r²SCAN predicts that AlFe<sub>2</sub>Si<sub>2</sub> (P-3m1, no. 164) has a theoretical E<sub>g</sub> of 0.0 eV.

r²SCAN gives AgBiGa<sub>2</sub>Te<sub>2</sub> (I-4m2, no. 119) a lowest optical phonon frequency at Γ (imaginary shown as negative) of 30.99 cm^-1.

HSE predicts that CaCuF6 (R-3) has a net spin moment of 0.1 μB per atom.

GGA-PBEsol gives Cl<sub>4</sub>ORbV (C2, no. 5) a Debye temperature (elastic) of 146.9 K.